First-principles data

[DFT-LDA] MgZnO2 [P3m1]: atomic volume = 11.4 A^3/atom
[rSCAN] GaAlNAs [No. 160]: D(E) averaged from about 0.2 eV below to about 0.2 eV above EF = 0.297 states/eV per atom